DFT results

Within HSE06, Ti2InGa [P4/mmm] (remark: without LO-TO splitting) is found to have a highest optical phonon frequency at Γ of 261 cm^-1.
Within MACE-MPA-0 (machine-learned potential), CaS2 [Immm] is found to have an atomic volume of 23.7 Å^3/atom.
B20 CoGe was studied in PBEsol, where its enthalpy of formation equals -0.30 eV/atom.
MoTa2Se4Te2 [P3m1] (-1.2% uniaxial strain along [11-20]) was studied in optB88-vdW, where its DOS near E_F (about ±0.2 eV) equals 0.740 states/eV per atom.
Within TASK, AgMgCsS2 [Cmme] (remark: doubtful) is found to have a m_h* (harmonic average over directions) of 0.773 m0.
SrCaZn [P4/nmm] was studied in r²SCAN, where its theoretical E_g equals 0.00 eV.
Within SCAN, CuSi2 [P4/mmm] is found to have a DOS near E_F (about ±0.2 eV) of 0.296 states/eV per atom and a mean carrier speed at the Fermi energy of 12.39 10⁵ m/s.
Within r²SCAN, Ga3CuAs2Se2 [P-4m2] (remark: without LO-TO splitting) is found to have a highest optical phonon frequency at Γ of 277 cm^-1.
YLaO2H2 [P-4m2] was studied in r²SCAN, where its lowest q = 0 optical phonon frequency ν_opt (minus sign if imaginary) equals 96.54 cm^-1, its average high-frequency dielectric constant equals 4.487, its static refractive index n(0) averaged over directions equals 2.118 and its n_e − n_o equals 0.006.
beta-Mo2HfO8 [C2/c] (-3% uniaxial strain along [100]) was studied in PBEsol (remark: without LO-TO splitting), where its highest optical phonon frequency at Γ equals 1012 cm^-1.
In2RuZr6 [P-62m] was studied in OFR2, where its DOS near E_F (about ±0.2 eV) equals 1.204 states/eV per atom.
Ir2Sc3Mg [P4/mmm] was studied in PET-MAD-S 1.6 (machine-learned potential), where its bulk elastic modulus equals 73 GPa.
Within PBEsol, Ga2AlAsO7 [Cm] (on the lattice of AlGa2PO7) (remark: without LO-TO splitting) is found to have a highest optical phonon frequency at Γ of 1003 cm^-1.
Sc2Ge [P4/nmm] was studied in PBEsol, where its second-order elastic constant C33 equals 209.1 GPa, its second-order elastic constant C44 equals 54.83 GPa, its orientationally averaged unscreened plasma frequency equals 2.446 eV, its unscreened plasma energy in the basal plane equals 2.579 eV, its intraband plasma energy for polarisation parallel to the c axis equals 2.158 eV and its orientation-averaged ρλ product equals 20.59 10⁻¹⁶ Ω m².
AgNi2Pt3 [P4/mmm] was studied in PBEsol, where its bulk elastic modulus equals 225 GPa.
Within PBEsol, WNi4 [I4/mmm] is found to have a second-order elastic constant C13 of 207.1 GPa, a second-order elastic constant C33 of 286.4 GPa, a second-order elastic constant C44 of 158.5 GPa, a maximum spin magnetic moment on a single atom of 0.444 μB, a Poisson's ratio (Voigt–Reuss–Hill average) of 0.325 and a longitudinal sound speed in the polycrystalline material of 5.523 km/s.
3R-WS2 was studied in DD-RSH-CAM, where its theoretical direct gap E_g,dir equals 2.492 eV. Experiment gives it a smallest direct gap of 2.06 eV (3R, 77 K, A exciton transition energy, exciton binding not added).
Within r²SCAN, InK2CsCl6 [R3] (+2% biaxial strain in the (0001) plane, other dimensions held) (remark: without LO-TO splitting) is found to have a highest optical phonon frequency at Γ of 260 cm^-1.
CdLa3O [Pm-3m] (-1% uniaxial strain along [110]) was studied in PET-MAD-S 1.6 (machine-learned potential) (remark: without LO-TO splitting), where its highest optical phonon frequency at Γ equals 327 cm^-1.
Within r²SCAN+rVV10, SnPb5S2Te4 [Pm] (-3.6% biaxial strain in the (100) plane) is found to have a strain energy E_s of 16.69 meV per atom and a mean biaxial stress (tension positive) of -2.446 GPa.
Pb2GaFe3 [P6/mmm] was studied in BEEF-vdW, where its DOS near E_F (about ±0.4 eV) equals 0.622 states/eV per atom and its maximum spin magnetic moment on a single atom equals 2.260 μB.
Within r²SCAN, CuAuLaCa [Amm2] is found to have a DOS near E_F (about ±0.2 eV) of 0.709 states/eV per atom and a mean carrier speed at the Fermi energy of 4.111 10⁵ m/s.
Ga7P6As [R3m] was studied in r²SCAN, where its theoretical E_g equals 1.63 eV.
K2CdSnS4 [I-4] was studied in mBEEF, where its enthalpy of formation equals -1.00 eV/atom.